Calculated properties

compound; theory; d(Sn-H) to the leaving ligand in the reactant [angstrom]; overall Wiberg-Mayer bond order between the leaving ligand and the rest of the complex; relaxed force constant of the bond that breaks [N/m]; Bader charge of the leaving ligand in the reactant [e]; bond snapping energy (electronic, unrelaxed fragments) [kJ/mol]
gas-phase reaction SnH2Cl2 → SnHCl2 + H; PBE0-D3(BJ); 1.697; 0.90; 231; -0.29; 303